DFT results

Mn2FeF8 (I-42m) / r²SCAN+U / Mn 3d partial density of states at the Fermi level per eV per Mn atom: 0.51 / Fe 3d partial density of states at the Fermi level per eV per Fe atom: 0.064 / F 2p partial density of states at the Fermi level per eV per F atom: 0.060
HfIr2Si2 (I4/mmm) / r2SCAN / Hf 5d partial density of states at the Fermi level per eV per Hf atom: 0.60 / Ir 5d partial density of states at the Fermi level per eV per Ir atom: 0.24 / Si 3p partial density of states at the Fermi level per eV per Si atom: 0.11
La2MgNi4Ga3 (P-4m2) / r2SCAN / La 5d partial density of states at the Fermi level per eV per La atom: 0.85 / La 4f partial density of states at the Fermi level per eV per La atom: 0.098 / Ni 3d partial density of states at the Fermi level per eV per Ni atom: 0.59 / Ga 4s partial density of states at the Fermi level per eV per Ga atom: 0.056 / Ga 4p partial density of states at the Fermi level per eV per Ga atom: 0.69
Co3Rh2Ga8 (Cmmm) / r2SCAN / Co 3d partial density of states at the Fermi level per eV per Co atom: 0.74 / Rh 4d partial density of states at the Fermi level per eV per Rh atom: 0.40 / Ga 4s partial density of states at the Fermi level per eV per Ga atom: 0.029 / Ga 4p partial density of states at the Fermi level per eV per Ga atom: 0.21
Li3AgHg (C2/c) / r2SCAN / Ag 4d partial density of states at the Fermi level per eV per Ag atom: 0.027 / Hg 5d partial density of states at the Fermi level per eV per Hg atom: 0.010
IrPtGe (F-43m) / r2SCAN / Ir 5d partial density of states at the Fermi level per eV per Ir atom: 0.44 / Pt 5d partial density of states at the Fermi level per eV per Pt atom: 0.19 / Ge 4s partial density of states at the Fermi level per eV per Ge atom: 0.033 / Ge 4p partial density of states at the Fermi level per eV per Ge atom: 0.15
GeTaSe4 (C2/m) / r²SCAN+rVV10 / Ge 4s partial density of states at the Fermi level per eV per Ge atom: 0.28 / Ge 4p partial density of states at the Fermi level per eV per Ge atom: 0.043 / Ta 5d partial density of states at the Fermi level per eV per Ta atom: 0.79 / Se 4p partial density of states at the Fermi level per eV per Se atom: 0.21
CrFeAs4 (P2/m) / r2SCAN / Cr 3d partial density of states at the Fermi level per eV per Cr atom: 1.06 / Fe 3d partial density of states at the Fermi level per eV per Fe atom: 0.41 / As 4s partial density of states at the Fermi level per eV per As atom: 0.008 / As 4p partial density of states at the Fermi level per eV per As atom: 0.15
MoPt2 (Immm) / r2SCAN / Mo 4d partial density of states at the Fermi level per eV per Mo atom: 0.95 / Pt 5d partial density of states at the Fermi level per eV per Pt atom: 0.34
Ta2VC2 (R-3m) / r2SCAN / Ta 5d partial density of states at the Fermi level per eV per Ta atom: 0.36 / V 3d partial density of states at the Fermi level per eV per V atom: 0.61 / C 2p partial density of states at the Fermi level per eV per C atom: 0.11
Hf15Zr (P-6m2) / r2SCAN / Hf 5d partial density of states at the Fermi level per eV per Hf atom: 0.54 / Zr 4d partial density of states at the Fermi level per eV per Zr atom: 0.60
AgAu3Zn2 (Cmmm) / r2SCAN / Ag 4d partial density of states at the Fermi level per eV per Ag atom: 0.045 / Au 5d partial density of states at the Fermi level per eV per Au atom: 0.057 / Zn 3d partial density of states at the Fermi level per eV per Zn atom: 0.005
Zr2SnC MAX phase / r2SCAN / Zr 4d partial density of states at the Fermi level per eV per Zr atom: 0.58 / Sn 5s partial density of states at the Fermi level per eV per Sn atom: 0.021 / Sn 5p partial density of states at the Fermi level per eV per Sn atom: 0.23 / C 2p partial density of states at the Fermi level per eV per C atom: 0.061
BaPd2Al (Pmmn) / r2SCAN / Ba 5d partial density of states at the Fermi level per eV per Ba atom: 0.29 / Pd 4d partial density of states at the Fermi level per eV per Pd atom: 0.11 / Al 3p partial density of states at the Fermi level per eV per Al atom: 0.51
YCr6P4 (P-6m2) / r2SCAN / Y 4d partial density of states at the Fermi level per eV per Y atom: 0.29 / Cr 3d partial density of states at the Fermi level per eV per Cr atom: 0.42 / P 3p partial density of states at the Fermi level per eV per P atom: 0.088
YbCo(OH)2Cl2 (Pm) / r²SCAN+U+rVV10 / Yb 5d partial density of states at the Fermi level per eV per Yb atom: 0.056 / Yb 4f partial density of states at the Fermi level per eV per Yb atom: 4.98 / Co 3d partial density of states at the Fermi level per eV per Co atom: 1.57 / O 2p partial density of states at the Fermi level per eV per O atom: 0.023 / H 1s partial density of states at the Fermi level per eV per H atom: 0.002 / Cl 3p partial density of states at the Fermi level per eV per Cl atom: 0.037